Computed values

Calculations on the reaction Ru(tmm)(CO)3 → Ru(tmm)(CO)2* + CO (Ru(tmm)(CO)3 = tricarbonyl(trimethylenemethane)ruthenium) on amorphous WO3 with 4.1 OH per nm² (a model of tungsten's native oxide) (1.46 nm² cell) with r²SCAN+rVV10 (remark: one patch of a glass that a learned potential made) yield a Ru–O separation at the saddle point for the bond that forms of 2.57 angstrom, a dTS(Ru–C) of the bond cleaved in the reaction of 2.74 angstrom and a TS imaginary frequency (lower bound) of 108 cm-1.

With r²SCAN+rVV10, we obtain for the reaction RuO4 → RuO3* + O* on clean copper (111) surface (0.88 nm² cell) a dTS(Ru–O) of the bond cleaved in the reaction of 2.71 angstrom, a TS imaginary frequency (lower bound) of 47 cm-1 and a ZPE correction to ETS (reference: separated reactants) of -0.06 eV.

Calculations on the reaction RuO4 → RuO4* (with its Ru=O added across a bond of the surface's Si, which opens) on amorphous SiO2 with 4.1 F per nm² (1.45 nm² cell) with r²SCAN+rVV10 (remark: an unconfirmed saddle; one patch of a glass that a learned potential made; the slab has a lower form) yield a Ru–O separation at the saddle point for the bond that forms of 2.04 angstrom, an O–Si separation at the saddle point for the bond that forms of 1.68 angstrom, a dTS(O–Si) of the bond cleaved in the reaction of 2.20 angstrom and a TS imaginary frequency (lower bound) of 25 cm-1.

Calculations on the reaction Ru(acac)2(CO)2 → Ru(acac)(CO)2* + acac* (with further changes of bonds; Ru(acac)2(CO)2 = bis(acetylacetonato)dicarbonylruthenium) on bare C54-TiSi2(001) (1.57 nm² cell) with r²SCAN+rVV10 (remark: crowded by its periodic images; other bonds change too; the slab has a lower form) yield a shorter of the two scissile ruthenium–oxygen bond distances at the transition state of 2.23 angstrom, a ruthenium–oxygen distance in the transition state for the longer of the two such bonds broken in the reaction of 3.33 angstrom, a TS imaginary frequency (lower bound) of 34 cm-1 and a ZPE correction to ETS (reference: separated reactants) of -0.09 eV.

Calculations on the reaction Ru(tmm)(CO)3 → Ru(tmm)(CO)2* + CO (Ru(tmm)(CO)3 = tricarbonyl(trimethylenemethane)ruthenium) on wurtzite CoO(0001) with 5.7 bridging OH per nm² (a model of native cobalt oxide) (1.40 nm² cell) with r²SCAN+rVV10 yield a Ru–O separation at the saddle point for the bond that forms of 2.84 angstrom, a dTS(Ru–C) of the bond cleaved in the reaction of 2.81 angstrom and a TS imaginary frequency (lower bound) of 75 cm-1.

Calculations on the etch step *RuO + *O → RuO2(g) (the Ru is an adatom, and takes O from the terrace) on (0001) surface of ruthenium carrying 8.9 O per nm² on the terrace (1.01 nm² cell) with r²SCAN+rVV10 yield an interatomic Ru-O distance in the activated complex (bond made by the reaction) of 2.53 angstrom, a length of the shortest of 3 scissile Ru-O bonds in the transition-state geometry of 1.97 angstrom, a length of the longest of 3 scissile Ru-O bonds in the transition-state geometry of 2.34 angstrom and a minimum possible magnitude of the TS imaginary frequency of 295 cm-1.

Calculations on the reaction Ru(tmm)(CO)3 → Ru(tmm)(CO)2* + CO (Ru(tmm)(CO)3 = tricarbonyl(trimethylenemethane)ruthenium) on amorphous Si₂N₂O functionalized with NH₂ at 1.7/nm², OH at 3.4/nm² and NH at 3.4/nm² (1.18 nm² cell) with r²SCAN+rVV10 (remark: one patch of a glass that a learned potential made; the slab has a lower form) yield a Ru–O separation at the saddle point for the bond that forms of 2.64 angstrom, a dTS(Ru–C) of the bond cleaved in the reaction of 2.59 angstrom and a TS imaginary frequency (lower bound) of 122 cm-1.